According to PBEsol, LaIrSi3 (I4mm) (r2SCAN structure) has a ballistic-limit conductance per cross-sectional area, current crossing the (001) plane of 0.373 ×10¹⁵ S/m², a ballistic-limit conductance per cross-sectional area, current crossing the (100) plane of 0.374 ×10¹⁵ S/m², a ballistic-limit conductance per cross-sectional area, current crossing the (110) plane of 0.384 ×10¹⁵ S/m², a ballistic-limit conductance per cross-sectional area, current crossing the (101) plane of 0.390 ×10¹⁵ S/m² and a ballistic-limit conductance per cross-sectional area, current crossing the (111) plane of 0.384 ×10¹⁵ S/m².
According to HSE06, CsCu4S3 (P4/mmm) (r2SCAN structure) has a ballistic-limit conductance per cross-sectional area, current crossing the (001) plane of 0.0457 ×10¹⁵ S/m², a ballistic-limit conductance per cross-sectional area, current crossing the (100) plane of 0.300 ×10¹⁵ S/m², a ballistic-limit conductance per cross-sectional area, current crossing the (110) plane of 0.290 ×10¹⁵ S/m², a ballistic-limit conductance per cross-sectional area, current crossing the (101) plane of 0.279 ×10¹⁵ S/m² and a ballistic-limit conductance per cross-sectional area, current crossing the (111) plane of 0.279 ×10¹⁵ S/m².
At the r²SCAN level, Zr$_2$Ag (I4/mmm, tetragonal) (r2SCAN-optimized geometry) shows a ballistic-limit conductance per cross-sectional area, current crossing the (001) plane of 0.452 ×10¹⁵ S/m², a ballistic-limit conductance per cross-sectional area, current crossing the (100) plane of 0.441 ×10¹⁵ S/m², a ballistic-limit conductance per cross-sectional area, current crossing the (110) plane of 0.417 ×10¹⁵ S/m², a ballistic-limit conductance per cross-sectional area, current crossing the (101) plane of 0.437 ×10¹⁵ S/m² and a ballistic-limit conductance per cross-sectional area, current crossing the (111) plane of 0.422 ×10¹⁵ S/m².
At the r²SCAN + spin-orbit coupling level, filled β-Mn-type Mo$_3$Pt$_2$N (r2SCAN-optimized geometry) shows a ballistic-limit conductance per cross-sectional area, current crossing the (001) plane of 0.107 ×10¹⁵ S/m², a ballistic-limit conductance per cross-sectional area, current crossing the (110) plane of 0.104 ×10¹⁵ S/m² and a ballistic-limit conductance per cross-sectional area, current crossing the (111) plane of 0.106 ×10¹⁵ S/m².
According to PBEsol, BaAg$_2$ (P6/mmm, hexagonal) (r2SCAN-optimized geometry) has a ballistic-limit conductance per cross-sectional area, current crossing the (0001) plane of 0.231 ×10¹⁵ S/m², a ballistic-limit conductance per cross-sectional area, current crossing the (10-10) plane of 0.356 ×10¹⁵ S/m², a ballistic-limit conductance per cross-sectional area, current crossing the (11-20) plane of 0.358 ×10¹⁵ S/m² and a ballistic-limit conductance per cross-sectional area, current crossing the (10-11) plane of 0.334 ×10¹⁵ S/m².
According to LAK, TiAs (P6$_3$/mmc, hexagonal) (r2SCAN-optimized geometry) has a ballistic-limit conductance per cross-sectional area, current crossing the (0001) plane of 0.250 ×10¹⁵ S/m², a ballistic-limit conductance per cross-sectional area, current crossing the (10-10) plane of 0.331 ×10¹⁵ S/m², a ballistic-limit conductance per cross-sectional area, current crossing the (11-20) plane of 0.340 ×10¹⁵ S/m² and a ballistic-limit conductance per cross-sectional area, current crossing the (10-11) plane of 0.328 ×10¹⁵ S/m².
At the PBEsol level, HfNi$_4$As$_2$ (P4$_2$/mnm, tetragonal) (r2SCAN-optimized geometry) shows a ballistic-limit conductance per cross-sectional area, current crossing the (001) plane of 0.734 ×10¹⁵ S/m², a ballistic-limit conductance per cross-sectional area, current crossing the (100) plane of 0.557 ×10¹⁵ S/m², a ballistic-limit conductance per cross-sectional area, current crossing the (110) plane of 0.556 ×10¹⁵ S/m², a ballistic-limit conductance per cross-sectional area, current crossing the (101) plane of 0.697 ×10¹⁵ S/m² and a ballistic-limit conductance per cross-sectional area, current crossing the (111) plane of 0.668 ×10¹⁵ S/m².
At the r²SCAN level, koutekite (Cu$_5$As$_2$) (r2SCAN-optimized geometry with lattice parameters c < a < b) shows a ballistic-limit conductance per cross-sectional area, current crossing the (111) plane of 0.538 ×10¹⁵ S/m².
At the r²SCAN level, Sc$_3$Ni$_2$Si$_3$ (Cmcm, orthorhombic) (relaxed using the r2SCAN functional, a the shortest axis and c the longest) shows a ballistic-limit conductance per cross-sectional area, current crossing the (111) plane of 0.297 ×10¹⁵ S/m².
At the LAK level, W$_2$N (I4$_1$/amd, tetragonal) (remark: not checked against measurements; the lattice has imaginary phonons at 295 K in one or more functionals) shows a ballistic-limit conductance per cross-sectional area, current crossing the (001) plane of 0.715 ×10¹⁵ S/m², a ballistic-limit conductance per cross-sectional area, current crossing the (100) plane of 0.867 ×10¹⁵ S/m², a ballistic-limit conductance per cross-sectional area, current crossing the (110) plane of 0.861 ×10¹⁵ S/m², a ballistic-limit conductance per cross-sectional area, current crossing the (101) plane of 0.859 ×10¹⁵ S/m², a ballistic-limit conductance per cross-sectional area, current crossing the (111) plane of 0.860 ×10¹⁵ S/m² and a ballistic conductance per area, mean over all planes of 0.839 ×10¹⁵ S/m².
According to PBEsol, stage-1 RbC$_8$ (relaxed using the r2SCAN functional, a the shortest axis and c the longest) has a ballistic-limit conductance per cross-sectional area, current crossing the (001) plane of 0.0786 ×10¹⁵ S/m², a ballistic-limit conductance per cross-sectional area, current crossing the (100) plane of 0.438 ×10¹⁵ S/m², a ballistic-limit conductance per cross-sectional area, current crossing the (010) plane of 0.417 ×10¹⁵ S/m², a ballistic-limit conductance per cross-sectional area, current crossing the (110) plane of 0.419 ×10¹⁵ S/m², a ballistic-limit conductance per cross-sectional area, current crossing the (101) plane of 0.429 ×10¹⁵ S/m² and a ballistic-limit conductance per cross-sectional area, current crossing the (011) plane of 0.392 ×10¹⁵ S/m².
According to r²SCAN + spin-orbit coupling, MnP-type PdSn (geometry optimized at the r²SCAN level, axis convention b < a < c) has a ballistic-limit conductance per cross-sectional area, current crossing the (111) plane of 0.465 ×10¹⁵ S/m².